First-principles data

## reaction Ru(acac)* → Ru* + acac* on Ru(10-15), acac: acetylacetonate
harmonic transition-state theory on rev-vdW-DF2 results
remark: this method missed its lab check on barriers
lg(k_fwd/s⁻¹) at 200 °C: 6.9
lg(k_fwd/s⁻¹) at 300 °C: 7.9
lg(k_fwd/s⁻¹) at 400 °C: 8.5
log10 of the reverse reaction rate per site in s⁻¹ at unit coverages and 300 °C: 7.0

## *MoOCl4 → *MoCl4 + *O on Mo(110) predosed with chlorine to 5.3 atoms nm⁻², cell cross-section 1.12 nm^2
harmonic transition-state theory on RPBE//rev-vdW-DF2 results
remark: the layer rearranges into a higher form than its reference, and a lower one may exist; it may split as it lands; the saddle has no imaginary mode on a rigid slab; the barrier may be too low, as DFT didn't follow the whole path
lg(k_fwd/s⁻¹) at 200 °C: 7.2
lg(k_fwd/s⁻¹) at 300 °C: 8.1
lg(k_fwd/s⁻¹) at 400 °C: 8.8
log10 of the reverse reaction rate per site in s⁻¹ at unit coverages and 300 °C: 2.2